Crystal, Case, Functional, Remark, "Lower bound on log10 of the ratio of uptake rates, W(110) to Si3N4, at 150 °C", "log10(uptake rate on W(110) / uptake rate on Si3N4) at 150 °C, upper limit"
adsorbate-free W(110) against non-crystalline Si3N4 with 4.3 NH2 and 4.3 NH per square nanometre, "initial uptake of bis(cyclopentadienyl)dimethylhafnium after the inhibitor trimethoxy(propyl)silane (100 Pa; a full layer wherever it stays), precursor at 10 Pa", transition-state theory on optB88-vdW//r2SCAN+rVV10 (no better than guessing on published processes), "r2SCAN+rVV10 missed its lab check on sticking probabilities; first steps on ideal surfaces, not a film's selectivity; one patch of a glass that a learned potential made; the limits are for a further step that takes 1 s or no time; the slab has a lower form; this approach missed its lab check on selectivity", -10.2, -7.6